Simulation summary

Q: What does HISS give for ordered Mg₀.₂₅Hg₀.₇₅S₀.₅Te₀.₅ [R3m] (remark: doubtful: the gap is so narrow that the bands may be inverted)?
A: The hole mass (harmonic mean over directions) is 0.159 m_e.

Task: estimate the DFT-r2SCAN result for IrPt3Rh4 [R-3m] (at 4.5 GPa).
Answer: volume 14 Å³ per atom

Q: What does DFT-r2SCAN give for Au₂TaMg [I4/mmm]?
A: The volume is 18 Å³ per atom.

Task: estimate the WC result for AlCuPt [Ama2] (remark: doubtful: it includes the strain energy of another functional's geometry).
Answer: formation energy -0.6 eV per atom

Task: estimate the PET-OMAD-S (machine-learned potential) result for TiZr₂Y₃N₆ [C2/m].
Answer: shear modulus (Hill average) 145.5 GPa, Young's modulus (Hill average) 352.2 GPa, highest zone-centre vibration of the computed cell 578.2 cm⁻¹, energy of mixing from YTiN2 and YZrN2 in the R-3m structure 13.47 meV/atom, Poisson's ratio (Hill average) 0.210 and longitudinal speed of sound in a polycrystal 7.811 km/s

Task: estimate the r2SCAN+rVV10 result for InSiTe₃ [P-31m].
Answer: volume 31 Å³ per atom

Task: estimate the PBE0 result for ordered Ge₀.₅Si₀.₅O₂ [I4₁md] (uniaxially strained by -2% along [110]).
Answer: calculated smallest direct gap 6.107 eV

Task: estimate the optB88-vdW result for ordered AlP₀.₅Sb₀.₅ [R3m].
Answer: lowest optical phonon at the zone centre (negative if imaginary) 45.94 cm⁻¹

Task: estimate the DFT-PBEsol result for BeZn2CdTe4 [P-42m] (on the lattice of BeMgZn2Te4).
Answer: lowest optical phonon at the zone centre (negative if imaginary) 44.90 cm⁻¹

Q: What does HISS+SOC give for BiLiCl₆ [P312]?
A: The lowest optical phonon at the zone centre (negative if imaginary) is -27.18 cm⁻¹.

Q: What does r2SCAN+D3(BJ) give for Au2P2Se3S [Cm]?
A: The mean distance from S to its nearest neighbour is 2.165 Å and the mean distance from Se to its nearest neighbour is 2.220 Å.

Task: estimate the MACE-MPA-0 (machine-learned potential) result for Zn₆Pt₄ScY [Immm].
Answer: bulk modulus 119 GPa